We ran LAK ΔSCF on r2SCAN geometries on an O atom (neighbours Zn at 2.00 Å (which has 4 O), Zn at 2.01 Å (4 O), Zn at 2.06 Å (4 O), In at 2.06 Å (4 O); 2.26 Å from the defect) at an O vacancy (charge +2; the missing O was bonded to 2 In and 2 Zn; nearest metals Zn at 2.2 Å, In at 2.5 Å, In at 2.6 Å, Zn at 2.7 Å and Zn at 3.1 Å) in amorphous In-Zn oxide (In:Zn = 1:2) (remark: not checked against measurements; a learned potential made the glass; without the cell's charged background, about 0.2 eV higher per unit of positive charge) and found that its core-level O 1s binding-energy shift (relative to its element's mean in the defect-free film) is 0.65 eV.
We ran LAK on r2SCAN geometries on an In atom (bonded to 5 O; 2.45 Å from the defect) at interstitial H (charge +1; as a hydroxyl; nearest metals Zn at 2.3 Å, In at 2.4 Å, In at 2.6 Å, In at 2.7 Å and In at 3.5 Å) in amorphous In-Ga-Zn oxide (In:Ga:Zn = 3:2:1) (remark: such values missed their lab check, which had only other elements; a learned potential made the glass) and found that its quadrupole coupling C_Q of ¹¹⁵In is 154 MHz.
When the transition state for diffusion of H into the Al-terminated γ-TiAl(110) surface (indices of the four-atom cell, 1.5 H atoms/nm², between its most stable site up to 2.15 Å deep and that 2.15 to 5 Å deep) is calculated with rev-vdW-DF2, the height of H above the clean surface's top atoms is -4.70 Å, the distance from H to the nearest Al is 1.71 Å, the distance from H to the nearest Ti is 1.73 Å and the Bader charge of H is -0.88 e.
We ran r2SCAN+rVV10 on the band of the twist of NH2 bonded to Hf and Si (the higher in wavenumber of 2 such; one mode per cell) at the reacting site after the step N-H* + N-HfCl3* → (N)2HfCl2* + HCl (earlier: HfCl4 binds at N-H and loses Cl as HCl) on β-Si$_3$N$_4$(0001) with 6.0 NH$_2$/nm² and 6.0 NH/nm² (1.5 nm² surface cell) (remark: the product may have lower forms) and found that its share of the named motion in the band is 74 %.
We ran r2SCAN+rVV10 on the reaction NH2(surface) + 1/2 Br2(g) → Br(surface) + 1/2 N2(g) + H2(g) on Br-substituted GaN(0001) (2.9 NH$_2$ replaced per nm², top Ga initially 75% NH$_2$-capped and 25% NH$_3$-capped) (1.05 nm² supercell) (remark: not checked against measurements; a rebuilt layer, which a real surface needn't reach; the polar slab has an unscreened field) and found that its mean reaction energy (from zero up to this coverage) is -0.64 eV.
We ran optB88-vdW on rev-vdW-DF2 geometries on an ordered monolayer of the phosphonic acid C11H25O4P (R-PO(OH)2 → RPO3H* + ½ H2, R = 11-hydroxyundecyl) on clean Ni(111) single-crystal surface (grafting density 4.81 molecules/nm², 1 per simulation cell) (remark: not checked against measurements; uncertain by about 0.2 μB) and found that its change in the ferromagnetic slab's spin moment on coating is 0.2 μB per molecule.
We ran HSE06 hybrid DFT on Ir on Al's site in In3AlAs4 in P-43m (an ordered alloy, with the pure elements as reservoirs) (remark: a hybrid suits this metal reservoir poorly; not checked against measurements) and found that its formation energy with Fermi level in mid gap is 2.62 eV, its most stable charge with Fermi level in mid gap is 1 e, its formation energy with Fermi level at valence band top (charge +2) is 1.84 eV, its formation energy with Fermi level at valence band top (charge +1) is 2.10 eV, its formation energy with Fermi level at valence band top (charge 0) is 2.74 eV and its formation energy with Fermi level at valence band top (charge -1) is 3.66 eV.
When the Hf$_{\mathrm{Y}}$–O$_{\mathrm{i}}$ pair in cubic O$_3$Y$_2$ in Ia-3, #206 (charge +1, on the Y site with 6 O at 2.25 to 2.33 Å, atom: Y with 7 O at 2.24 to 2.51 Å, 2.5 Å from the defect) is calculated with r2SCAN ΔSCF (remark: such values missed their lab check, which had only other elements), the core-level Y 3d binding-energy shift (relative to the same site in the perfect crystal) is 0.60 eV, the core-level Y 3d binding-energy shift (relative to the mean over Y's sites in the perfect crystal) is 0.57 eV, the initial-state part of the Y 3d shift (relative to the same site in the perfect crystal) is 0.62 eV and the final-state (screening) part of the Y 3d shift (relative to the same site in the perfect crystal) is -0.02 eV.
When an O atom (neighbours Ga at 1.95 Å (which has 4 O), In at 2.15 Å (5 O), In at 2.16 Å (5 O), In at 2.62 Å (6 O)) in low-density a-InGaZnO$_4$ (ρ = 4.75 g/cm³) (defect-free, melt-quenched sample 5, broadened by 1 eV, energy scale aligned to the experimental peak of ZnO) is calculated with r2SCAN with a full core hole (remark: such values missed their lab check; a learned potential made the glass), the onset of the O K-edge absorption (where the cross-section reaches 0.25 Mb) is 532.00 eV, the centroid of the O K-edge absorption (over 528 to 548 eV) is 538.34 eV, the peak energy of the O K-edge absorption (1st of 2 peaks) is 533.5 eV and the peak energy of the O K-edge absorption (2nd of 2 peaks) is 539.2 eV.
We ran r2SCAN ΔSCF on the B$_{\mathrm{N}}$–C$_{\mathrm{N}}$ pair in h-BN (at the measured lattice, charge +1, atom: B with 3 B at 1.55 to 1.90 Å and 1 C at 1.68 Å, part of the defect) (remark: such values missed their lab check, which had only other elements; less sure, as charge may have moved towards the hole) and found that its core-level B 1s binding-energy shift (relative to the perfect crystal) is -0.39 eV and its final-state (screening) part of the B 1s shift (relative to the perfect crystal) is -1.17 eV.
We ran r2SCAN on r2SCAN+rVV10 geometries on a Mo atom (in ClMoO2; bonded to 2 O and Cl, and to Ge of the surface) of the adsorbed product of the step Ge-H* + MoO2Cl2 → Ge-MoO2Cl* + HCl on hydrogen-terminated germanium (111) with one hydrogen atom on each outermost germanium atom (surface concentration Γ = 0.80 nm⁻²) (remark: the product may have lower forms; less sure, as electrons probably drifted into a level that the hole pulls down) and found that its Bader charge of Mo (with the core hole, counting its charge) is 1.68 e and its adsorbate's gain of Bader electrons with the core hole (which overstates the charge transfer) is 0.82.
When the Mg$_{\mathrm{Al}}$–Vac$_{\mathrm{Al}}$ pair in w-AlN (q = 0, S = 1, approx. Cs point group) is calculated with DD-PBE0 on HSE06 geometries (remark: the ground state is unsure; may be spin-contaminated), the net spin on all the Al atoms is 0.02 electrons, the net spin on all the Mg atoms is 0.00 electrons and the net spin on all the N atoms is 1.98 electrons.
When wurtzite GaN with 16.7% Ca and 16.7% Zr on the cation sublattice ((0001) film, 0% epitaxial strain, one Ga$_{32}$Ca$_8$Zr$_8$N$_{48}$ SQS supercell, single-domain state) is calculated with DFT-LDA (remark: not checked against measurements), the piezoelectric constant e33 is 1.63 C/m², the piezoelectric constant e31 is -0.64 C/m², the piezoelectric constant e15 is -0.33 C/m² and the piezoelectric constant e31,f of a clamped film is -1.54 C/m².
We ran HISS on a V_O–F pair near the amorphous Al$_2$O$_3$/β-Ga$_2$O$_3$(-201) heterointerface (at a depth of 1.4 Å in amorphous Al$_2$O$_3$ from interface 1) (remark: one site in one model; not checked against measurements) and found that its binding energy (positive if bound) relative to a free F atom (charge +1 before and after) is 7.69 eV and its binding energy (positive if bound) relative to a free F atom (Fermi level at the CBM of β-Ga2O3) is 6.68 eV.
When the reaction O-TiCl3* + H2O → O-TiCl2(OH)* + HCl (co-reactant's ligand exchange; following O-H* + TiCl4 → O-TiCl3* + HCl; the grafted Ti is bonded to one O and one OH of the surface) on non-crystalline HfO$_2$ bearing 6.7 surface OH groups per nm² (cell area 1.19 nm²) is calculated with RPBE//r2SCAN+rVV10 (remark: not checked against measurements; one patch of a glass that a learned potential made), the adsorption energy before reaction (negative if bound) is -0.18 eV, the reaction energy (from the separated reactants to the separated products) is 0.03 eV, the reaction energy (from the separated reactants to the adsorbed products, before desorption) is -0.01 eV and the desorption energy of the gaseous product is 0.03 eV.
We ran rev-vdW-DF2 with HSE06 band edges on F$_{\mathrm{i}}$ in AlGa$_3$P$_4$ in P-43m, #215 (chemically ordered alloy, elemental reservoirs (Δμ$_i$ = 0 for all species)) (remark: a lower state may be missing; not checked against measurements) and found that its formation energy with Fermi level in mid gap is -2.42 eV and its most stable charge with Fermi level in mid gap is -1 e.